1. Mn3Pt (P63/mmc, no. 194), (10-10) surface plane, slab thickness = 8.9 Å: PET-OMat-S (machine-learned potential) surface formation energy 2.30 J m-2
2. La3YSe4 (Pm-3m): vdW-DF calculated energy gap 0.00 eV
3. TiAs (P63/mmc), (11-20) surface, 3.7 Å film: PW91 DOS near EF (about ±0.2 eV) 0.688 states/eV per atom
4. Mg2ZnCd3O6 (Cm, no. 8): SevenNet-l3i5 (machine-learned potential) ΔEf -1.60 eV/atom
5. RuPdSi4 (R-3m, no. 166), (11-20) surface plane, slab thickness = 4.0 Å: MACE-MPA-0 (machine-learned potential) surface formation energy 1.12 J m-2
6. HfZrCN (R3m, no. 160), neutral V_N center, calculated in a cell of 28 atoms: DFT-PBEsol average outward movement of the atoms coordinating the defect site 0.064 angstrom, displacement d_max of the most displaced host atom 0.068 angstrom
7. HfNbCN (R3m, no. 160), neutral O_i center, pure-element reservoirs, 28-atom supercell: DFT (LDA) (remark: doubtful: it includes the strain energy of another functional's geometry) defect formation energy -0.83 eV
8. EuMnO2 (R-3m): PET-OMat-S (machine-learned potential) (remark: not the ground state) c44 46.48 GPa, Poisson's ratio νH in the Hill approximation 0.330, aggregate compressional wave velocity VP 4.834 km s⁻¹, vt (polycrystal) 2.436 km s⁻¹, θD from elastic constants 338.0 K
9. hexagonal-diamond Ge (P63/mmc), (11-20) surface, 12.0 Å film, hydrogen-capped: DFT-PBEsol surface formation energy with respect to the bulk and H2 molecules 0.381 J m-2
10. YAuH2O4 (Pm, no. 6): MACE-MPA-0 (machine-learned potential) highest Gamma-point phonon wavenumber of the calculated cell 2568 cm^-1
11. PtCuO2 (Pmna, no. 53), (1 1 0) surface plane, slab thickness = 9.9 Å: DFT (r2SCAN) work function φ 5.09 eV
12. VPtSi (F-43m, no. 216), (1 1 0) surface plane, slab thickness = 10.2 Å: DFT-PBEsol (remark: doubtful) net spin moment 0.18 μ_B/atom
13. Si5GeN8 (Pm, no. 6), C_N center (site 1 of 8), 1-in-16 replacement: PBE+D3 total magnetic moment per cell 1 μB, largest single-site spin moment (m_max) 0.552 μB
14. C15 CaAl2 (Fd-3m): DFT-PBEsol DOS near EF (about ±0.4 eV) 0.518 states/eV per atom
15. Ge2Si (C2/m, no. 12), neutral V_Ge center (next to 3 Ge and 1 Si), +0.5% biaxial strain in the (001) plane (cubic {311}), 36-atom supercell: rSCAN calculated E_LUMO − E_HOMO 0.000 eV
16. CaPbTi2O5S (Amm2): PW91 (remark: doubtful: the cell and its end members may not have kept one structure) enthalpy of mixing ΔH_mix from the Amm2 end members Pb2Ti2O5S and Ca2Ti2O5S 14.19 meV atom⁻¹
17. Li2Mg3As2S (P4/mmm, no. 123): DFT-PBE a-axis length 3.859 angstrom, lattice constant c 9.737 angstrom
18. delta′-NbN: DFT-PBE DOS near EF (about ±0.4 eV) 0.203 states/eV per atom
19. MgPt2Al, (001) film, about 10 Å thick (on the ordered crystal's own axes), with Cd for the outermost Mg: LDA+SOC work function φ 4.61 eV
20. Ti2CN (R-3m, no. 166), (11-20) surface plane, slab thickness = 4.5 Å: vdW-DF (remark: doubtful: it includes the strain energy of another functional's geometry) surface formation energy 3.31 J m-2
21. hcp Pb (P63/mmc, no. 194), (0001) surface plane, slab thickness = 11.7 Å: PET-OMat-S (machine-learned potential) surface formation energy 0.23 J m-2 [expt.: Pb (fcc, Fm-3m): mean surface energy = 0.61 J/m² (best value, extrapolated to 0 K)]
22. wurtzite GaN (P63mc), neutral H interstitial, 36-atom cell, Ga-rich: PET-OMat-S (machine-learned potential) defect formation energy 1.49 eV
23. FeSi-type AuBe, (0 0 1) surface plane, slab thickness = 7.0 Å: PBEsol+D3(BJ) (remark: doubtful: it includes the strain energy of another functional's geometry) surface formation energy 2.34 J m-2
24. Li16Nb2N8O (R-3, no. 148), neutral V_N center (site 1 of 2), pure-element reservoirs, 27-atom supercell: SevenNet-l3i5 (machine-learned potential) defect formation energy 4.23 eV